Computed values

HSE06//r2SCAN+rVV10 run on β-Si3N4(0001) with 6.0 OH and 6.0 NH per nm², after replacing 4.0 OH per nm² by F, reaction OH(surface) + HF(g) → F(surface) + H2O(g), surface area of 1.50 nm² per cell (remark: not checked against measurements; the starting surface has a lower form) finished: mean differential reaction energy over the range from zero to this coverage = -0.41 eV, average reaction energy from 2.0 per nm² to this coverage = -0.41 eV
HSE06 + one-dimensional multiphonon theory run on alpha-quartz SiO2 in P3221, Ir on Si's site, net spin 2 μB at charge -1 and 1 μB at charge -2 (remark: from an extrapolated curve; the repulsion is overstated; such values missed their lab check badly, and real capture can be far faster) finished: electron trapping cross-section at 300 K, direct multiphonon mechanism, trap charge -1 before capture = 1.5e-20 cm², electron trapping cross-section at 150 K, direct multiphonon mechanism, trap charge -1 before capture = 6.8e-22 cm², electron trapping cross-section at 450 K, direct multiphonon mechanism, trap charge -1 before capture = 6e-20 cm², C_n (300 K, direct multiphonon capture, defect charge q = -1 before capture) = 2.5e-13 cm³/s, apparent activation energy for thermally activated electron capture, from σ_n(T) near 300 K, capture at charge -1 = 0.10 eV
r2SCAN+rVV10//rev-vdW-DF2 run on Mo(OH)Cl4 bound to the silicon-terminated (10-11) face of hexagonal-phase MoSi2 (remark: the same calculation in rev-vdW-DF2 missed its lab check; the surface itself rearranges) finished: E_f (vs. Mo(s), HCl(g), H2O(g), H2(g)) = -4.66 eV
LAK ΔSCF on r2SCAN geometries run on InGaZnO4 (amorphous, low density, 5.24 g/cm³), Ga atom (neighbours O at 1.81, 1.82 and 1.82 Å; H at 1.72 Å; nearest metal Ga at 3.22 Å; 1.72 Å from the defect) at an O vacancy holding two H (charge +2; as one H on metal and a hydroxyl; the missing O was bonded to 2 Ga and 2 Zn; nearest metals Ga at 1.8 Å, Ga at 1.9 Å, Zn at 2.6 Å, Zn at 3.4 Å and Zn at 3.6 Å) (remark: not checked against measurements; a learned potential made the glass; includes a lasting rearrangement of the glass; without the cell's charged background, about 0.2 eV higher per unit of positive charge) finished: XPS chemical shift ΔE_b of the Ga 2p level relative to its mean in the defect-free film = 0.22 eV
r2SCAN + Kubo-Greenwood on PBEsol geometries run on Ta2Si (ditantalum silicide) in I4/mcm, randomly distributed Si vacancies, concentration 19% on the silicon sublattice, 6.2 per 100 sites overall, frozen ions, orientationally averaged (remark: not checked against measurements; spin-orbit coupling, which is left out, would probably raise it) finished: residual resistivity ρ_0 = 104 μΩ·cm, residual electrical resistivity normalized by defect concentration = 17 μΩ cm per % of sites
r2SCAN+rVV10 run on clean Si0.75Ge0.25(001)-2×1, band of the Si-H stretch of SiH bonded to Ge and two Si (one mode per cell) at the reacting site after the step SiH4(g) → SiH3* + H* (at the two atoms of one dimer (bare Si and bare Si)), in-plane cell area of 2.4 nm² (remark: the product may have lower forms) finished: vibrational frequency in the harmonic approximation = 2156 cm⁻¹, anharmonic wavenumber ν̃_anh (Morse approximation) = 2076 cm⁻¹, harmonic frequency of the deuterated isotopologue (D replacing H) = 1551 cm⁻¹
r2SCAN run on diffusion of the Ru self-interstitial in bulk CsCl-type RuAl (remark: not checked against measurements) finished: migration energy barrier = 0.07 eV
r2SCAN+rVV10 run on W(CO)6 adsorbate on a clean NiSi(010) substrate, space group Pnma (No. 62, standard setting), b shortest, molecular adsorption, coverage 0.89 nm⁻² (remark: the thin slab distorts; the surface is metastable, as it has a lower form; a bond of the surface opens) finished: E_def(surface) = 0.82 eV, ΔE_def of the adsorbate = 3.58 eV, interaction energy of the deformed adsorbate and surface = -6.24 eV, non-local dispersion part of the adsorption energy = -0.83 eV
rev-vdW-DF2 run on SiI3N(CH3)2* → SiI2N(CH3)2* + I* on the Si-terminated C54-TiSi2(111) surface finished: TS Si···I distance (bond cleavage) = 2.77 Å, abs(ν_imag) at the TS, rigid slab = 32 cm⁻¹, total net Bader charge of the adsorbed species in the TS geometry = -0.37 e, ΔE_ZPE‡ for the forward reaction = -0.01 eV
r2SCAN+rVV10 run on orthorhombic Pca2_1 ZrO2 with Gd and Ga on 6.25% and 6.25% of the cation sites and compensating V_O on 3.12% of the O sites, fully relaxed Zr28Gd2Ga2O62 supercell, one special quasi-random structure finished: tr(ε^S)/3 (static, relative) = 32.8, clamped static relative permittivity along a (long axis) = 21.9, ε_22^S (static) = 25.9, static dielectric tensor component ε_33 at fixed strain, with 3 along the polar axis c = 50.6
r2SCAN+rVV10 run on non-crystalline HfO2 with 6.7 surface OH groups per square nanometer, reaction O-H* + Ru(EtCp)(NC4H4) → O-Ru(EtCp)* + pyrrole (Ru(EtCp)(NC4H4) = (ethylcyclopentadienyl)(pyrrolyl)ruthenium), A = 1.19 nm² per cell (remark: one patch of a glass that a learned potential made) finished: lower bound on the magnitude of the imaginary vibrational frequency at the transition state = 52 cm⁻¹, ZPE(TS) − ZPE(separated reactants) = 0.03 eV
rev-vdW-DF2 run on cubic scandium(III) oxide in Ia-3 finished: maximum phonon frequency without non-analytical term correction (NAC) = 651 cm⁻¹, E_ZPE = 0.068 eV atom⁻¹, molar vibrational entropy at 298 K (per mole of formula units) = 83.6 J/(mol K)
ωB97M-V//ωB97X-D3(BJ) run on gas-phase dissociative ionization e⁻ + AlCl(NEtMe) → Al(NEtMe) + Cl⁺ + 2 e⁻ (remark: not checked against measurements) finished: thermochemical onset at 0 K = 16.18 eV
optB88-vdW//rev-vdW-DF2 run on the reaction CoCl2* + H* → CoCl* + HCl* on Al/Co-terminated CoAl(110) (remark: this method puts whole depositions too far uphill; the program warned about an electronic state) finished: ΔE of reaction with adsorbates at infinite separation = 1.40 eV
PBEsol run on θ-tantalum mononitride (remark: not checked against measurements) finished: areal ballistic conductance for transport normal to the (0001) plane = 0.0317 ×10¹⁵ S/m², areal ballistic conductance for transport normal to the (10-10) plane = 0.0457 ×10¹⁵ S/m², areal ballistic conductance for transport normal to the (11-20) plane = 0.0458 ×10¹⁵ S/m², areal ballistic conductance for transport normal to the (10-11) plane = 0.0408 ×10¹⁵ S/m², average Sharvin conductance per unit area over all plane orientations = 0.0417 ×10¹⁵ S/m²
transition-state theory on rev-vdW-DF2//r2SCAN+rVV10 run on Ir(111) (clean surface), reaction Ru(tmm)(CO)3 → C7H5O3Ru* + H* (by C-H scission; Ru(tmm)(CO)3 = tricarbonyl(trimethylenemethane)ruthenium), A = 1.02 nm², P = 10 Pa (remark: this method missed its lab check on sticking probabilities; the adsorbed molecule has a nearly broken bond; with estimated vibrations) finished: activation energy of the reaction from the adsorbed state, from the local Arrhenius slope at 250 °C = 0.59 eV, log k (base 10, k in s⁻¹) for the surface reaction from the adsorbed state at 250 °C = 7.3
transition-state theory on RPBE with r2SCAN+rVV10's prefactor run on single Mo adatom on Cu(111) with Bi in a quarter of its top layer (remark: not checked against measurements; the adatom is metastable, as it's lower once it enters or rearranges the surface; functionals disagree on its spin; the added element's arrangement is assumed; the prefactor is assumed, and may be tenfold off) finished: adatom-surface atom exchange rate per path at 25 °C = 4.9 s⁻¹, adatom-surface atom exchange rate per path at 100 °C = 1100 s⁻¹, adatom-surface atom exchange rate per path at 250 °C = 500000 s⁻¹, adatom-surface atom exchange rate per path at 400 °C = 1.5e+07 s⁻¹
r2SCAN-D4/SMD//B3LYP-D4 with no outer waters run on aqueous conversion of [Mg(HO2)(OH)(H2O)3] (trigonal bipyramidal, singlet, ligand bound by 1 O, protonated at O) to [Mg(HO2)(OH)(H2O)2] (trigonal bipyramidal, singlet, ligand bound by 1 O and 1 OH, protonated at coordinated O), balanced by liquid water; ligand, in any protonation state: peroxide (remark: not checked against measurements) finished: standard-state Gibbs free energy change (25 °C) = 4.2 kJ mol⁻¹
scalar-relativistic ωB97M-V run on neutral F atom interacting with a neutral Br atom in vacuum, state: lowest found, energy reference: free atoms (remark: not checked against measurements) finished: interaction energy ΔE_int at 1.6 Å = -2.244 eV
rev-vdW-DF2 run on Al1 Ir1 in Pm-3m, (210) slab, outer planes as cut: Ir/Al/Ir/Al at depths of 0.0/0.7/1.3/2.0 Å (remark: not checked against measurements) finished: work function φ = 4.8 eV
HSE06 + transition-state theory with r2SCAN prefactors run on interstitial H in amorphous Ga-Zn oxide (Ga:Zn = 1:1), mean over sites (remark: a learned potential made the glass; not checked against measurements) finished: order of magnitude (log10) of the per-second rate at which the proton moves to another O by its lowest-barrier hop at 100 °C, charge state +1 = 3.9, order of magnitude (log10) of the per-second rate at which the proton moves to another O by its lowest-barrier hop at 250 °C, charge state +1 = 6.4, order of magnitude (log10) of the per-second rate at which the proton moves to another O by its lowest-barrier hop at 400 °C, charge state +1 = 7.9
r2SCAN run on S substituting for Ti at the metastable form of the coincidence interface of C54 TiSi2(001) with N-terminated wurtzite AlN(000-1), most stable site, one solute atom per 0.79 nm², matched at 4:9 surface cells, rotated by 0.1°, AlN strained by 2.5% and 1.9%, with a the shortest axis and c the longest (remark: an idealized interface, with no sites tried inside the AlN; the clean interface may be only metastable) finished: shortest S-Si distance from the solute = 2.18 Å, shortest S-Ti distance from the solute = 2.29 Å, shortest S-N distance from the solute = 2.77 Å, shortest S-Al distance from the solute = 2.85 Å, net atomic charge of the S solute (Bader) = -1.26 e, Voronoi cell volume of the S solute = 16.9 Å³
ωB97X-D3(BJ) run on gaseous GaMe2(OH)⁺, doublet, cation of: hydroxodimethylgallium finished: shortest centre–ligand Ga–C bond distance = 1.931 Å, longest center-to-ligand Ga–C distance = 2.291 Å, Ga–O distance = 1.729 Å, carbon–gallium–carbon angle = 105 degrees, θ_min(C–Ga–O) = 96 degrees, widest angle at gallium between Ga–C and Ga–O bonds = 159 degrees
r2SCAN run on amorphous In-Ga-Zn-O (In:Ga:Zn = 2:1:3), O atom (bonded to 2 In, 1 Ga and 1 Zn; 3.76 Å from the defect) at interstitial H (charge +1; as a hydroxyl; nearest metals Zn at 2.3 Å, In at 2.3 Å, Zn at 2.4 Å, Ga at 2.7 Å and Zn at 3.0 Å) (remark: not checked against measurements; a learned potential made the glass; without the cell's charged background, about 0.2 eV higher per unit of positive charge; with the core hole its sign may differ) finished: O 1s binding energy shift in the initial-state approximation, relative to the O mean in the pristine film = 0.53 eV, O 1s binding energy shift without final-state effects, relative to the same atom in the absence of the defect = 0.05 eV